1. Rb<sub>2</sub>Ce<sub>2</sub>CdSe<sub>6</sub> in C2/m: r²SCAN+rVV10 electron DOS effective mass 26 mₑ, N<sub>c</sub> at 300 K 3.3e+21 per cm³, ΔE to next CB 0.00 eV, effective mass of a hole (m*<sub>h</sub>) 3.5 mₑ, DOS effective mass m*<sub>DOS</sub> (holes) 6.8 mₑ, valence band effective density of states N<sub>v</sub> at 300 K 4.5e+20 per cm³
2. Na2NpO2Br4 in C2/m: r²SCAN+rVV10 electron DOS effective mass 26 mₑ, N<sub>c</sub> at 300 K 3.3e+21 per cm³, energy difference from the first conduction band to the next with the same spin 0.00 eV, DOS effective mass m*<sub>DOS</sub> (holes) 28 mₑ, valence band effective density of states N<sub>v</sub> at 300 K 3.8e+21 per cm³, energy separation to the next valence band of the same spin 0.29 eV
3. Rb<sub>4</sub>IrO<sub>4</sub> in I4/m: r2SCAN meta-GGA electron DOS effective mass 23 mₑ, N<sub>c</sub> at 300 K 2.7e+21 per cm³, energy difference from the first conduction band to the next with the same spin 0.00 eV, effective mass of a hole (m*<sub>h</sub>) 44 mₑ, DOS effective mass m*<sub>DOS</sub> (holes) 19 mₑ, valence band effective density of states N<sub>v</sub> at 300 K 2.1e+21 per cm³
4. Ca<sub>12</sub>Bi<sub>4</sub>PN<sub>3</sub> in Im-3m: r²SCAN+rVV10 electron DOS effective mass 0.54 mₑ, N<sub>c</sub> at 300 K 9.9e+18 per cm³, ΔE to next CB 0.00 eV, effective mass of a hole (m*<sub>h</sub>) 0.26 mₑ, DOS effective mass m*<sub>DOS</sub> (holes) 0.49 mₑ, valence band effective density of states N<sub>v</sub> at 300 K 8.5e+18 per cm³
5. FrBaTaS<sub>4</sub> in P2<sub>1</sub>/m: r²SCAN+rVV10 electron DOS effective mass 5.4 mₑ, N<sub>c</sub> at 300 K 3.1e+20 per cm³, ΔE to next CB 0.00 eV, effective mass of a hole (m*<sub>h</sub>) 1.6 mₑ, DOS effective mass m*<sub>DOS</sub> (holes) 2.9 mₑ, valence band effective density of states N<sub>v</sub> at 300 K 1.2e+20 per cm³
6. Li<sub>3</sub>TbDy<sub>2</sub>Se<sub>6</sub> in C2/m: r2SCAN meta-GGA electron DOS effective mass 1.1 mₑ, N<sub>c</sub> at 300 K 3.1e+19 per cm³, ΔE to next CB 0.56 eV, effective mass of a hole (m*<sub>h</sub>) 0.76 mₑ, DOS effective mass m*<sub>DOS</sub> (holes) 2.1 mₑ, valence band effective density of states N<sub>v</sub> at 300 K 7.7e+19 per cm³
7. Sr<sub>2</sub>CoPdO<sub>5</sub> in Cmc2<sub>1</sub>: r²SCAN+U electron DOS effective mass 3.3 mₑ, N<sub>c</sub> at 300 K 1.5e+20 per cm³, energy difference from the first conduction band to the next with the same spin 0.31 eV, effective mass of a hole (m*<sub>h</sub>) 10 mₑ, DOS effective mass m*<sub>DOS</sub> (holes) 7.6 mₑ, valence band effective density of states N<sub>v</sub> at 300 K 5.2e+20 per cm³
8. C₂H₄AgN₃S₂ in P2₁/c: r²SCAN+rVV10 electron DOS effective mass 3.5 mₑ, N<sub>c</sub> at 300 K 1.7e+20 per cm³, ΔE to next CB 0.00 eV, effective mass of a hole (m*<sub>h</sub>) 1.5 mₑ, DOS effective mass m*<sub>DOS</sub> (holes) 3.0 mₑ, valence band effective density of states N<sub>v</sub> at 300 K 1.3e+20 per cm³
9. RbCrP<sub>2</sub>Se<sub>6</sub>S in C2: r²SCAN+rVV10 electron DOS effective mass 3.8 mₑ, N<sub>c</sub> at 300 K 1.8e+20 per cm³, energy difference from the first conduction band to the next with the same spin 0.00 eV, effective mass of a hole (m*<sub>h</sub>) 2.7 mₑ, DOS effective mass m*<sub>DOS</sub> (holes) 3.9 mₑ, valence band effective density of states N<sub>v</sub> at 300 K 1.9e+20 per cm³
10. cubic zirconium oxysulfide: r2SCAN meta-GGA electron DOS effective mass 4.3 mₑ, N<sub>c</sub> at 300 K 2.2e+20 per cm³, ΔE to next CB 0.00 eV, effective mass of a hole (m*<sub>h</sub>) 1.2 mₑ, DOS effective mass m*<sub>DOS</sub> (holes) 2.4 mₑ, valence band effective density of states N<sub>v</sub> at 300 K 9.1e+19 per cm³
11. ordered Ba<sub>0.125</sub>Sr<sub>0.875</sub>TiO<sub>3</sub> in Pm-3m: r2SCAN meta-GGA electron DOS effective mass 2.4 mₑ, N<sub>c</sub> at 300 K 9.1e+19 per cm³, ΔE to next CB 0.00 eV, effective mass of a hole (m*<sub>h</sub>) 1.9 mₑ, DOS effective mass m*<sub>DOS</sub> (holes) 5.4 mₑ, valence band effective density of states N<sub>v</sub> at 300 K 3.2e+20 per cm³
12. CoTi2O5 in C2/c: r²SCAN+U electron DOS effective mass 9.4 mₑ, N<sub>c</sub> at 300 K 7.3e+20 per cm³, energy difference from the first conduction band to the next with the same spin 0.01 eV, effective mass of a hole (m*<sub>h</sub>) 2.5 mₑ, DOS effective mass m*<sub>DOS</sub> (holes) 3.3 mₑ, valence band effective density of states N<sub>v</sub> at 300 K 1.5e+20 per cm³